Calculated properties

## clean InAs(110), Cl atom (in Cl3Hf; bonded to Hf; Cl-Hf 2.29 Å) of the adsorbed product of the step HfCl4 → HfCl3* + Cl*, areal coverage of 0.64 per square nanometer
HSE06 ΔSCF on r2SCAN+rVV10 geometries results
remark: not checked against measurements; the product may have lower forms
ΔBE(Cl 2p3/2) vs. Cl bonded to Hf in HfCl₄(g): -1.61 eV

## amorphous SiO₂ with a surface OH density of 4.1 nm⁻², Cl atom (in Cl4W; bonded to W; one of 4 alike) of the adsorbed product of the step O-H* + O-WCl5* → (O)2WCl4* + HCl (earlier: WCl6 binds at O-H and loses Cl as HCl), areal coverage of 0.69 per square nanometer
r2SCAN ΔSCF on r2SCAN+rVV10 geometries results
remark: not checked against measurements; one small patch, and a learned potential made the glass; the surface is metastable, as it has a lower form; the product may have lower forms; less sure, as electrons probably drifted into a level that the hole pulls down
ΔBE(Cl 2p3/2) vs. Cl bonded to W in WCl₆(g): -1.01 eV
final-state component ΔE_final of the Cl 2p3/2 shift from Cl bonded to W in WCl₆ gas: -0.49 eV